Computed values

Task: estimate the r2SCAN+rVV10 result for the reaction Si-CH3 + H2 → Si-H + CH4 of one molecule with one Si-CH3 bond in hydrogenated amorphous silicon carbonitride (SiCN:H) with 39% H (modelled as Si36N22C28H54) (at one 1.86 Å bond picked for a low transition state, with the attacked Si bonded to 3 N and 1 C, and the leaving C to 3 H and 1 Si at angles of 109°, 112° and 113° to the bond, in the product) (remark: the glass is a bond-switching model).
Answer: distance between the attacked Si and the attacking H of the molecule 1.48 Å

Q: What does r2SCAN+rVV10 give for the reaction Si-CH3 + H2 → Si-H + CH4 of one molecule with one Si-CH3 bond in organosilica glass (SiCOH) with equimolar CH3 and Si (model composition Si22C22O33H66) (in the reacted structure, from one site chosen for its low-lying saddle point, scissile bond 1.85 Å, target Si with a first shell of 2 O and 2 C, leaving C with 3 H and 1 Si at 111°, 111° and 113° to the scissile bond) (remark: the glass is a bond-switching model)?
A: The distance between the attacked Si and the attacking H of the molecule is 1.48 Å.